Calculated properties

* CuV3Hf2 [R-3m]: vdW-DF-C09 electronic DOS in a window of about ±0.2 eV centered on the Fermi energy 1.101 states/eV per atom
* cobalt monogermanide [Pnma]: r²SCAN-L formation energy from the elements -0.11 eV per atom